| Compound | Space group | Case | experiment | Method | Remark | Calculated energy band gap [eV] |
|---|---|---|---|---|---|---|
| GeH2 | Pnma | - | - | DFT (LDA) | - | 0.00 |
| BaCa2Zn11 | Immm | +1.12% shear strain between [001] and [100] | - | DFT-HSE06 | - | 0.00 |
| GeSi5 | P2/c | +3% (001) biaxial strain | - | DFT-HSE06 | - | 0.60 |
| B2FeIrY | I-4m2 | - | - | DFT-HSE06 | - | 0.00 |
| ordered Sn2CTe0.5Se0.5 | P-6m2 | at a pressure of 9 GPa | - | DFT-r2SCAN | - | 0.00 |
| Co2La2Mg | Cmmm | uniaxial [001] strain of +2.4%, laterally clamped | - | DFT-r2SCAN | - | 0.00 |
| CS2 | P42/mnm | - | - | rVV10 | - | 2.59 |
| Ca3Ga3Ge2Pd | P-62m | - | - | DFT-HSE06 | - | 0.00 |
| CmO2 | Fm-3m | - | - | DFT-HSE06 | doubtful | 0.00 |
| MoS4Ti | P-6m2 | +2% (0001) biaxial strain, out-of-plane dimension fixed | - | GFN1-xTB (tight binding) | doubtful: it relaxed to a cell whose proportions differ from the given one's by over 8% | 0.16 |
| C4NNa4P3 | Fmm2 | Fmm2 atomic arrangement | - | CAM-B3LYP | - | 6.86 |
| S3Y2 | Fddd | - | S3Y2 (monoclinic, P21/m): band gap 2.58 eV | DFT (LDA) | - | 1.54 |
| SbIn3S4Te2 | Cm | +1.6% uniaxial strain along [001] | - | DFT-HSE06 | - | 2.32 |
| Al5N3PAs | R3m | at 5 GPa | - | DFT-r2SCAN | - | 0.00 |
| La3Ni2Sn7 | Cmmm | under uniaxial strain of -1.6% in the [010] direction | - | optPBE-vdW | - | 0.00 |
| Cl2Rb | I4/mmm | +3% (110) biaxial strain, out-of-plane dimension fixed | - | HISS | - | 5.24 |